Calculated properties

LC-ωPBE gives a Si dangling bond back-bonded to three Si atoms near the Al2O3/Si(001) interface (0.5 Å into the Si from interface 2, the lower (001) face of Si against Al2O3, total charge 0, reaction: among the atoms of Si• + HCl, a step that breaks O-H) (remark: one path at one site in one model; an end point may not be fully relaxed; the path dips below its end; not checked against measurements) an energy change from the isolated neutral dangling bond and gaseous HCl to the final state of 0.41 eV.